Computed values

[PBEsol] Hf2OCl5 (I4/mmm), under biaxial strain of +2% in the (001) plane: computed band-gap energy = 0.00 eV